{"compound": "MgZr2N3", "space_group": "Immm, No. 71", "method": "r2SCAN", "shear modulus [GPa]": 162, "Young's modulus [GPa]": 392}
{"compound": "MgAs2O6", "space_group": "P-31m, No. 162", "method": "r2SCAN", "shear modulus [GPa]": 91, "Young's modulus [GPa]": 227}
{"compound": "Cu2HgSnTeS3", "space_group": "Cm, No. 8", "method": "r2SCAN+rVV10", "shear modulus [GPa]": 22, "Young's modulus [GPa]": 59}
{"compound": "L12 Ni3Ge", "space_group": "Pm-3m, No. 221", "method": "r2SCAN+rVV10", "shear modulus [GPa]": 103, "Young's modulus [GPa]": 267}
{"compound": "VS2Br2", "space_group": "P-1, No. 2", "method": "r2SCAN+rVV10", "shear modulus [GPa]": 15, "Young's modulus [GPa]": 36}
{"compound": "SrPtIn2", "space_group": "Cmcm, No. 63", "method": "r2SCAN", "shear modulus [GPa]": 30, "Young's modulus [GPa]": 77}
{"compound": "Zr2CS MAX phase", "space_group": "P63/mmc", "method": "r2SCAN", "shear modulus [GPa]": 120, "Young's modulus [GPa]": 293}
{"compound": "BiSc4Te3", "space_group": "R-3m, No. 166", "method": "r2SCAN", "shear modulus [GPa]": 35, "Young's modulus [GPa]": 88}
{"compound": "Ti4SiC2", "space_group": "Cmcm, No. 63", "method": "r2SCAN", "shear modulus [GPa]": 106, "Young's modulus [GPa]": 262}
{"compound": "Li2SrGeS4", "space_group": "I-42m", "method": "r2SCAN", "shear modulus [GPa]": 26, "Young's modulus [GPa]": 64}
{"compound": "SnS", "space_group": "Cmc2_1, No. 36", "method": "r2SCAN+rVV10", "shear modulus [GPa]": 21, "Young's modulus [GPa]": 51, "expt.": "SnS (Pnma): shear modulus 14.5 GPa (ultrasonic pulse echo), Young's modulus 39.6 GPa (ultrasonic pulse echo)"}
{"compound": "CrPTe3", "space_group": "C2/m, No. 12", "method": "r2SCAN+rVV10", "shear modulus [GPa]": 15, "Young's modulus [GPa]": 39}
{"compound": "Ag2CuGaO4", "space_group": "P2/m, No. 10", "method": "r2SCAN+U", "shear modulus [GPa]": 45, "Young's modulus [GPa]": 124}
{"compound": "Nb2MoRu", "space_group": "Fm-3m, No. 225", "method": "r2SCAN", "shear modulus [GPa]": 108, "Young's modulus [GPa]": 282}
{"compound": "Na2MgSn", "space_group": "P6_3/mmc, No. 194", "method": "r2SCAN", "shear modulus [GPa]": 21, "Young's modulus [GPa]": 50}
{"compound": "SnGeO4", "space_group": "I4_1md, No. 109", "method": "r2SCAN+rVV10", "shear modulus [GPa]": 106, "Young's modulus [GPa]": 275}